Simulation summary

Al4Ge3O12 (P2/m) by derived from a search for surface states (r2SCAN) (remark: may differ on a face or cut of like energy) → semi-local surface gap normalised to the bulk value, Eg,surf/Eg,bulk 80 %
Ag2Al6AsP3S4 (P2/m) by derived from a search for surface states (r2SCAN) (remark: may differ on a face or cut of like energy) → semi-local surface gap normalised to the bulk value, Eg,surf/Eg,bulk 100 %
chalcopyrite As2CdSi (I-42d) by derived from a search for surface states (r2SCAN) (remark: may differ on a face or cut of like energy) → semi-local surface gap normalised to the bulk value, Eg,surf/Eg,bulk 78 %
AgNdO2 (R-3m) by derived from a search for surface states (r2SCAN) (remark: 4f levels left out) → semi-local surface gap normalised to the bulk value, Eg,surf/Eg,bulk 91 %
Mg2CdZn2S5 (P21) by derived from a search for surface states (r2SCAN) (remark: may differ on a face or cut of like energy) → semi-local surface gap normalised to the bulk value, Eg,surf/Eg,bulk 100 %
Ga2Ge2O7 (P2/m) by derived from a search for surface states (r2SCAN) (remark: may differ on a face or cut of like energy) → semi-local surface gap normalised to the bulk value, Eg,surf/Eg,bulk 52 %
Be2MgTe4Zn (Pc) by derived from a search for surface states (r2SCAN+rVV10) (remark: may differ on a face or cut of like energy) → semi-local surface gap normalised to the bulk value, Eg,surf/Eg,bulk 100 %
Al2Cu2MoO16W3 (P1) by derived from a search for surface states (r2SCAN) (remark: may differ on a face or cut of like energy; a learned potential puts a cut that couldn't be used 0.25 J/m² lower) → semi-local surface gap normalised to the bulk value, Eg,surf/Eg,bulk 97 %
O4SiSr2 (Pnma) by derived from a search for surface states (r2SCAN) (remark: may differ on a face or cut of like energy) → semi-local surface gap normalised to the bulk value, Eg,surf/Eg,bulk 74 %
AlGaMgN2O (Cmc2_1) by derived from a search for surface states (r2SCAN) → semi-local surface gap normalised to the bulk value, Eg,surf/Eg,bulk 89 %
BeCdTe2 (P4_12_12) by derived from a search for surface states (r2SCAN+rVV10) → semi-local surface gap normalised to the bulk value, Eg,surf/Eg,bulk 100 %
Ag2MgSn2Cl8 (Pnn2) by derived from a search for surface states (r2SCAN+rVV10) → semi-local surface gap normalised to the bulk value, Eg,surf/Eg,bulk 100 %
Mg5O7Zn2 (R-3m) by derived from a search for surface states (r2SCAN) → semi-local surface gap normalised to the bulk value, Eg,surf/Eg,bulk 86 %
In4O21P6 (C2) by derived from a search for surface states (r2SCAN) → semi-local surface gap normalised to the bulk value, Eg,surf/Eg,bulk 50 %
CdBe3Te4 (I-42m) by derived from a search for surface states (r2SCAN) (remark: may differ on a face or cut of like energy) → semi-local surface gap normalised to the bulk value, Eg,surf/Eg,bulk 91 %
Al2Te3 (Cc) by derived from a search for surface states (r2SCAN) → semi-local surface gap normalised to the bulk value, Eg,surf/Eg,bulk 74 %
AlGaSb2 (P-4m2) by derived from a search for surface states (r2SCAN+rVV10) (remark: may differ on a face or cut of like energy) → semi-local surface gap normalised to the bulk value, Eg,surf/Eg,bulk 98 %
MgZn2Be2Te5 (C2) by derived from a search for surface states (r2SCAN+rVV10) (remark: may differ on a face or cut of like energy) → semi-local surface gap normalised to the bulk value, Eg,surf/Eg,bulk 92 %
Al2As2TeZn (Pmn2_1) by derived from a search for surface states (r2SCAN) → semi-local surface gap normalised to the bulk value, Eg,surf/Eg,bulk 99 %
BeTe2Zn (I-42d) by derived from a search for surface states (r2SCAN+rVV10) (remark: may differ on a face or cut of like energy) → semi-local surface gap normalised to the bulk value, Eg,surf/Eg,bulk 94 %
Sc4Sn3O12 (P-1) by derived from a search for surface states (r2SCAN) (remark: may differ on a face or cut of like energy) → semi-local surface gap normalised to the bulk value, Eg,surf/Eg,bulk 86 %
Al3CaO7Sc (P2_1/c) by derived from a search for surface states (r2SCAN) (remark: may differ on a face or cut of like energy) → semi-local surface gap normalised to the bulk value, Eg,surf/Eg,bulk 99 %
BeCdSe2 (P4_12_12) by derived from a search for surface states (r2SCAN+rVV10) → semi-local surface gap normalised to the bulk value, Eg,surf/Eg,bulk 100 %